Calculated properties

Zr3Fe in P4/mmm | HSE12 | near-Fermi-level density of states (DOS, window half-width ≈ 0.4 eV) 0.737 states/eV per atom | electron spin polarization in an energy window around EF -4.36 % | maximum spin magnetic moment on a single atom 2.433 μ_B
Ca3Ag7Zn2 in C2/m, neutral vacancy on the zinc sublattice (V(Zn)), 36-atom simulation cell, with respect to the elemental phases | HSE (remark: doubtful: it includes the strain energy of another functional's geometry) | E_form 0.6 eV
CoPSe in P213, (001) surface, 8.3 Å film | DFT-LDA | conduction band minimum below the vacuum level 5.0 eV
Zr2Ag3PdSn2 in Pn-3m | HSE | near-Fermi-level density of states (DOS, window half-width ≈ 0.4 eV) 0.362 states/eV per atom
Ta5WMo6 in Immm | r²SCAN | near-Fermi-level density of states (DOS, window half-width ≈ 0.4 eV) 0.601 states/eV per atom
Al5P2AsSb2 in R3m | GGA-PBEsol | wavenumber of the lowest-lying optical phonon at the Brillouin zone centre (negative if imaginary) 39.01 cm⁻¹
Mn2IrN in P-6m2, (11-20) face, 6.6 Å slab | HSEsol | net magnetic moment μ 2.2 Bohr magnetons per atom
TiNbRu2 in P4/mmm | OFR2 | near-Fermi-level density of states (DOS, window half-width ≈ 0.2 eV) 0.816 states/eV per atom
MoPtPdNi in P4mm, Ag substituting for Pt, 1 in 8 | DFT-LDA | near-Fermi-level density of states (DOS, window half-width ≈ 0.4 eV) 0.883 states/eV per atom
Ti2Ru4PtAl3 in R3m, (11-20) face, 8.5 Å slab | HSE12 | calculated electronic band gap 0.0 eV
Hf2TaSe3Te3 in P3m1, neutral Te vacancy (site 1 of 3), 36-atom cell, from the pure elements | r²SCAN+D3(BJ) | E_form 3.2 eV
Ba2RuAlO6 in R-3m | HSE12s (remark: not the ground state) | calculated maximum bandgap in the neighbourhood of the Fermi energy 2.391 eV | calculated occupied-unoccupied gap 2.391 eV | maximum spin magnetic moment on a single atom 1.899 μ_B
Bi2TeSe2 in Cm | DFT-LDA | alloy formation enthalpy from the R3m parent compounds Bi2Te3 and Bi2Se3 -4.259 meV atom⁻¹
ordered Sn0.125Ge0.8125Si0.0625 in Cm, neutral vacancy on the germanium sublattice (V(Ge)) (site 11 of 13), 32-atom host supercell | AM05 | near-Fermi-level density of states (DOS, window half-width ≈ 0.4 eV) 0.171 states/eV per atom
hexagonal TaB2, yttrium substitutional on tantalum (Y(Ta)), doped with 6.25% yttrium | r²SCAN | near-Fermi-level density of states (DOS, window half-width ≈ 0.4 eV) 0.298 states/eV per atom
Cd3Hg2Te5 in Cm, P substituting for Te (site 2 of 5), 1 in 15 | GGA-PBEsol (remark: doubtful) | energy of substitution 1.1 eV